{"formula": "bare GaAs (110) slab subjected to −1.5% in-plane strain", "case": "reaction PH3(g) → PH2* + H* (dissociative adsorption; PH2 goes to the Ga atom and H to the As atom) at two bonded surface atoms (bare Ga and bare As), 1.31 nm² cell", "xc": "r2SCAN+rVV10", "Bader partial charge of the reacting arsenic atom at the transition state [e]": -0.61, "Bader partial charge of the reacting gallium atom at the transition state [e]": 0.76, "Bader partial charge of the reacting phosphorus atom at the transition state [e]": 0.81, "Bader partial charge of the reacting hydrogen atom at the transition state [e]": 0.02}